{"formula": "tetragonal ordered AgIn0.5Al0.5Te2", "sg": "#82", "xc": "r2SCAN and r2SCAN+rVV10", "refractive index for light polarized perpendicular to the c axis": 2.924, "index of refraction for c-polarized light": 2.925}